Calculated properties

Calculations on Sr3SnN (strontium tin nitride) [C2/m, No. 12] with r2SCAN+rVV10 shifted to the HSE06 gap yield a refractive index in the long-wavelength limit of 3.65, a high-frequency dielectric constant ε_∞ of 13.3, an index of refraction n for 589 nm light of 3.21, a long-wavelength refractive-index anisotropy of 0.541, a birefringence at 589 nm of 1.785 and a direct optical absorption onset E_onset at 1 μm⁻¹ of 0.76 eV.
Calculations on InAsS4 [I-4] with r2SCAN+rVV10 shifted to the HSE06 gap yield a refractive index in the long-wavelength limit of 2.39, a high-frequency dielectric constant ε_∞ of 5.70, an index of refraction n for 589 nm light of 2.53, a long-wavelength refractive-index anisotropy of 0.062, a birefringence at 589 nm of 0.054 and an Abbe's number of 13.
With r2SCAN+U shifted to the HSE06 gap, we obtain for Co2 Ni1 O24 P6 Ti3 [R3, No. 146] a refractive index in the long-wavelength limit of 1.84, a high-frequency dielectric constant ε_∞ of 3.38, an index of refraction n for 589 nm light of 1.89, a long-wavelength refractive-index anisotropy of 0.024, a birefringence at 589 nm of 0.023 and an Abbe's number of 22.
With r2SCAN shifted to the HSE06 gap + spin-orbit coupling, we obtain for Ba3Bi2O6 (barium bismuth oxide) [I4/mmm, No. 139] a refractive index in the long-wavelength limit of 2.45, a high-frequency dielectric constant ε_∞ of 6.00, an index of refraction n for 589 nm light of 2.59, a long-wavelength refractive-index anisotropy of 0.273, a birefringence at 589 nm of 0.296 and a direct optical absorption onset E_onset at 1 μm⁻¹ of 1.33 eV.
With r2SCAN+rVV10 shifted to the HSE06 gap, we obtain for C6H3N3O2S [P21/c] a refractive index in the long-wavelength limit of 2.04, a high-frequency dielectric constant ε_∞ of 4.17, an index of refraction n for 589 nm light of 2.20, a long-wavelength refractive-index anisotropy of 0.365, a birefringence at 589 nm of 0.468 and an Abbe's number of 6.5.
Calculations on LaCrS3 (lanthanum chromium sulfide) [Pnma, No. 62] with r2SCAN shifted to the HSE06 gap yield a refractive index in the long-wavelength limit of 3.02, a high-frequency dielectric constant ε_∞ of 9.12, an index of refraction n for 589 nm light of 3.70, a long-wavelength refractive-index anisotropy of 0.192, a birefringence at 589 nm of 0.380 and a direct optical absorption onset E_onset at 1 μm⁻¹ of 1.70 eV.
With r2SCAN+rVV10 shifted to the HSE06 gap, we obtain for Cs2Mg(SCN)4·2H2O [C2/c] a refractive index in the long-wavelength limit of 1.81, a high-frequency dielectric constant ε_∞ of 3.28, an index of refraction n for 589 nm light of 1.85, a long-wavelength refractive-index anisotropy of 0.314, a birefringence at 589 nm of 0.351 and an Abbe's number of 27.
With r2SCAN+rVV10 shifted to the HSE06 gap, we obtain for Br3 Ge2 I1 [C2/m, No. 12] a refractive index in the long-wavelength limit of 2.46, a high-frequency dielectric constant ε_∞ of 6.07, an index of refraction n for 589 nm light of 2.65, a long-wavelength refractive-index anisotropy of 0.149, a birefringence at 589 nm of 0.196 and an Abbe's number of 10.
Calculations on CaMg2WO6 (calcium magnesium tungsten oxide) [R3, No. 146] with r2SCAN shifted to the HSE06 gap yield a refractive index in the long-wavelength limit of 1.97, a high-frequency dielectric constant ε_∞ of 3.88, an index of refraction n for 589 nm light of 2.02, a long-wavelength refractive-index anisotropy of 0.027, a birefringence at 589 nm of 0.029 and an Abbe's number of 29.
Calculations on Co1 O6 Te1 W1 [P21212, No. 18] with r2SCAN+U+rVV10 shifted to the HSE06 gap yield a refractive index in the long-wavelength limit of 2.15, a high-frequency dielectric constant ε_∞ of 4.64, an index of refraction n for 589 nm light of 2.22, a long-wavelength refractive-index anisotropy of 0.170, a birefringence at 589 nm of 0.197 and an Abbe's number of 24.
With r2SCAN shifted to the HSE06 gap, we obtain for Cs2TlCuF6 [Fm-3m] a refractive index in the long-wavelength limit of 2.15, a high-frequency dielectric constant ε_∞ of 4.64, an index of refraction n for 589 nm light of 3.11, a direct optical absorption onset E_onset at 1 μm⁻¹ of 1.71 eV, a calculated optical absorption onset relative to E_g of 0.01 eV and a direct optical absorption onset E_onset at 10 μm⁻¹ of 1.84 eV.
With r2SCAN+rVV10 shifted to the HSE06 gap, we obtain for C14H20CaO2 [Fdd2, No. 43] a refractive index in the long-wavelength limit of 1.69, a high-frequency dielectric constant ε_∞ of 2.85, an index of refraction n for 589 nm light of 1.72, a long-wavelength refractive-index anisotropy of 0.072, a birefringence at 589 nm of 0.080 and an Abbe's number of 34.
With r2SCAN+rVV10 shifted to the HSE06 gap, we obtain for C20H13I [R-3, No. 148] a refractive index in the long-wavelength limit of 1.90, a high-frequency dielectric constant ε_∞ of 3.59, an index of refraction n for 589 nm light of 1.95, a long-wavelength refractive-index anisotropy of 0.195, a birefringence at 589 nm of 0.210 and an Abbe's number of 22.
Calculations on Li8CoN3 [C2/m] with r2SCAN shifted to the HSE06 gap yield a refractive index in the long-wavelength limit of 2.49, a high-frequency dielectric constant ε_∞ of 6.18, an index of refraction n for 589 nm light of 2.81, a long-wavelength refractive-index anisotropy of 0.340, a birefringence at 589 nm of 0.315 and a direct optical absorption onset E_onset at 1 μm⁻¹ of 1.49 eV.
Calculations on Li4PdGeO6 [C2] with r2SCAN shifted to the HSE06 gap yield a refractive index in the long-wavelength limit of 2.14, a high-frequency dielectric constant ε_∞ of 4.60, an index of refraction n for 589 nm light of 2.23, a long-wavelength refractive-index anisotropy of 0.171, a birefringence at 589 nm of 0.204 and an Abbe's number of 17.
With r2SCAN+rVV10 shifted to the HSE06 gap, we obtain for RbUTaS6 (rubidium uranium tantalum sulfide) [P312, No. 149] a refractive index in the long-wavelength limit of 2.61, a high-frequency dielectric constant ε_∞ of 6.83, an index of refraction n for 589 nm light of 3.29, a long-wavelength refractive-index anisotropy of 0.408, a birefringence at 589 nm of 0.968 and a direct optical absorption onset E_onset at 1 μm⁻¹ of 1.98 eV.